DFT results

| compound | space group | system | method | remark | electron affinity (EA) [eV] | experiment |
|---|---|---|---|---|---|---|
| InAlAsBi | R3m, no. 160 | (11-20) facet, 15.6 Å slab | r2SCAN meta-GGA | - | 4.2 | - |
| GeSiO4 | C2221 | (110) surface, 5.1 Å film | DFT-LDA | - | 4.7 | - |
| CuPt-ordered Ga0.5Al0.5As | - | (11-20) facet, 10.1 Å slab | PBE+D3 | - | 4.4 | - |
| Sb2S3 | Pnma, no. 62 | 2D sheet, layer count 2 | DFT (PBE) | - | 4.3 | - |
| SnScSbTe4 | - | sheet | DFT-LDA | doubtful | 4.0 | - |
| ordered In0.5Al0.5N | I-42d, no. 122 | (1 1 0) facet, 6.6 Å slab | rev-vdW-DF2 | - | 4.5 | - |
| Cd2SeTe | P3m1 | (11-20) surface, 8.9 Å film | HSE06@PBE | - | 3.8 | - |
| B1 AlN | - | (0 0 1) facet, 18.2 Å slab | DFT-LDA | - | 1.6 | AlN (wurtzite, P63mc): electron affinity = 1.9 eV (298 K) |
| ordered In0.75Ga0.25Sb | Cm, no. 8 | (0 1 0) facet, 11.6 Å slab | DFT-LDA | - | 4.3 | - |
| Ga2AlAs3 | Imm2 | (100) surface, 8.0 Å film | r²SCAN+D3(BJ)-ATM | - | 4.0 | - |
| MoSe2 | - | 2D sheet | WC | - | 3.9 | - |
| P2S3 | P-1 | sheet, 2 layers | PBE0@PBE | - | 2.8 | - |
| HfGeO4 | Cmmm, no. 65 | (1 0 0) facet, 9.7 Å slab | vdW-DF2 | - | 7.3 | - |
| NaNbO3 | - | (10-11) slab, t ≈ 9 Å, outermost O atoms replaced with Se | HSE06@PBE | - | 3.1 | - |
| InAlO3 | P6_3/mmc, no. 194 | (10-10) facet, 11.3 Å slab | PBE+D3 | - | 4.2 | - |
| ZrO2 | P4_2/nmc, no. 137 | (1 0 1) facet, 11.8 Å slab | HSE06 hybrid DFT | - | 2.5 | ZrO2 (phase not stated): electron affinity = 2.07 eV |
| Ga6Te2SSe3 | - | 2D sheet | DFT-LDA | doubtful | 4.2 | - |
| SnSi2CGe2 | Imm2, no. 44 | (1 0 0) facet, 3.8 Å slab | WC | - | 4.0 | - |
| Sc2SeTe2 | - | 2D sheet | DFT (PBE) | doubtful | 4.8 | - |
| LaYO3 | P2_1/m, no. 11 | (0 1 0) facet, 5.6 Å slab | DFT (PBEsol) | - | 1.3 | - |
| MoSSe | P6_3mc, no. 186 | 2D sheet, layer count 2 | PBE+D3(BJ) | doubtful | 4.9 | - |
| GaS | - | sheet | HSE06@PBE | - | 3.6 | - |
| ordered Mg0.5Zn0.5O | R-3m, no. 166 | (11-20) facet, 9.0 Å slab | DFT (PBEsol) | - | 3.7 | - |
| HgS | - | (110) film, about 12 Å thick, with Se for the outermost S | DFT-LDA | - | 5.2 | - |
| In3Ga2P3As2 | Imm2, no. 44 | (0 1 0) facet, 6.1 Å slab | DFT-LDA | - | 5.1 | - |
| MgSnAs2 | R3m, no. 160 | (11-20) facet, 4.3 Å slab | DFT (PBEsol) | - | 4.2 | - |
| ZrMo2O8 | - | Nb substituting for Mo in a sheet, 25% Nb | LAK | doubtful | 7.5 | - |
| ordered Hf0.5Zr0.5O2 | P2_1, no. 4 | (1 0 0) facet, 10.1 Å slab | AM05 | - | 3.5 | - |
| PdPtTe4O10 | P-1, no. 2 | 2D sheet, 1-layer-thick film | HSE06 hybrid DFT | - | 3.5 | - |
| ordered InP0.5As0.5 | Pmn2_1, no. 31 | (1 0 0) facet, 6.4 Å slab | DFT (PBEsol) | - | 4.5 | - |
| cubic BAs | - | (1 1 0) facet, 15.3 Å slab | DFT-LDA | - | 4.9 | - |
| PbMgSeTe | R3m, no. 160 | (11-20) facet, 8.5 Å slab | r2SCAN meta-GGA | - | 3.4 | - |